First-principles data

Q: What does PBE give for In2 Pt1 (Fm-3m) (on the lattice of PtSn2)?
A: The calculated band gap is 0.00 eV.

Q: What does GW (G₀W₀@PBE) give for F1 N1 Zr1 (F-43m) (-1% uniaxial strain along [001])?
A: The calculated band gap is 4.38 eV.

Task: estimate the r2SCANh result for Cu1 Na1 S4 Y2 (Cmcm).
Answer: calculated band gap 1.75 eV

Q: What does PBE give for O1 Rb1 Te1 Y1 (Pmm2) (-1.5% biaxial strain in the (001) plane)?
A: The calculated band gap is 0.00 eV.

Q: What does HSE06@PBE give for Al2 B3 Ga1 N6 (Amm2)?
A: The calculated band gap is 4.56 eV.

Task: estimate the PBEsol result for ordered LiTa0.5Nb0.5O3 (P4/m) (at 8 GPa).
Answer: calculated band gap 2.09 eV

Q: What does GW (G₀W₀@PBE) give for ordered AlSb0.75P0.25 (P-43m) (+1% uniaxial strain along [111])?
A: The calculated band gap is 1.37 eV.

Q: What does rSCAN give for C1 Si6 Sn1 (P-42m) (+2.25% uniaxial strain along [001], other dimensions held)?
A: The calculated band gap is 0.00 eV.

Task: estimate the r2SCAN result for Hf2 N1 (P42/mnm) (+3% uniaxial strain along [001], other dimensions held).
Answer: calculated band gap 0.00 eV

Q: What does HSE06@PBE give for Cd6S5Se (P3m1) (-0.8% biaxial strain in the (10-10) plane)?
A: The calculated band gap is 1.70 eV.

Q: What does PBE give for a 2D sheet of Nb1 S2 (+3% uniaxial strain in its plane, at right angles to a shortest lattice vector)?
A: The calculated band gap is 0.00 eV.

Q: What does PBE give for Fe7 Ni1 (C2/m) (+1% biaxial strain in the (001) plane)?
A: The calculated band gap is 0.00 eV.